Formula, System, Theory, Remark, Shortest bond from adsorbate I to surface Si [Å], Shortest bond from adsorbate I to surface Ta [Å]
atomic I adsorbed on Si-terminated TaSi2(10-12) precovered with 7.9 Br per nm², 1.53 nm² cell, rev-vdW-DF2, "the surface itself rearranges; the layer rearranges into a higher form than its reference, and a lower one may exist; an adsorbed state may be short-lived; the layer has a lower arrangement that the search missed; may include a further rebuilding of the surface", 2.52, 2.95